compound & space group & functional & result \\
\hline
TiRh5As & P4/mmm & r2SCAN & elastic constant (C11) 353 GPa; elastic constant (C12) 163 GPa; elastic constant (C13) 177 GPa; elastic constant (C33) 307 GPa; elastic constant (C44) 123 GPa; elastic constant (C66) 151 GPa \\
PdCu$_4$Au & F$\bar{4}$3m & r2SCAN & reflectance (450 nm) 61 %; reflectance (550 nm) 67 %; reflectance (633 nm) 62 %; reflectance (650 nm) 61 % \\
HfCoRh$_2$ & P4/mmm & r2SCAN & field gradient Vzz (Hf) -0.90 ×10²¹ V/m²; field gradient's asymmetry (Hf) 0.00; quadrupole coupling size (Hf) 73.3 MHz; highest NQR line (Hf) 15.7 MHz; field gradient Vzz (Co) 6.46 ×10²¹ V/m²; field gradient's asymmetry (Co) 0.00 \\
Ba2MnTe3 & Cmcm & r²SCAN+rVV10 & calculated band gap 1.64 eV \\
Cs2LiInP2 & Ibam & r²SCAN+rVV10 & energy above hull 0.0 meV/atom; cohesive energy 2.81 eV/atom; density 4.33 g/cm³ \\
Fe$_{11}$O$_{12}$ & P$\bar{1}$ & r²SCAN+U & elastic constant (C44) 64.7 GPa; elastic constant (C55) 82.0 GPa; elastic constant (C66) 60.3 GPa; elastic constant (C14) -4.4 GPa; elastic constant (C15) 5.9 GPa; elastic constant (C16) 8.9 GPa \\
VCoRuZn & F$\bar{4}$3m & r2SCAN & shear modulus 96.3 GPa; Young's modulus 250 GPa; Poisson ratio 0.30; density 9.25 g/cm³; hydrostatic bulk modulus 209 GPa; universal anisotropy index 0.27 \\
Rb2AgPBr6 & Fm-3m & r²SCAN+rVV10 & energy of formation -1.03 eV per atom \\
Ba6RhP2Br3 & C2/m & r²SCAN + spin-orbit coupling & valence spin splitting 0.00 meV; valence spin splitting coefficient α 0.00 eV Å; conduction spin splitting 0.00 meV; conduction spin splitting coefficient α 0.00 eV Å \\
Cs$_2$NpI$_4$Cl$_2$ & C2/m & r²SCAN+U & quadrupole coupling size (I) 300 MHz; highest NQR line (I) 87.6 MHz; field gradient Vzz (Cl) 4.72 ×10²¹ V/m²; field gradient's asymmetry (Cl) 0.44; quadrupole coupling size (Cl) 9.31 MHz; highest NQR line (Cl) 4.81 MHz \\
Ag$_2$SiTeS$_4$ & P1 & r²SCAN+rVV10 & mean electron mass 0.83 electron masses \\
NH4V3O8 & P21/m & HSE06 & calculated band gap 3.45 eV \\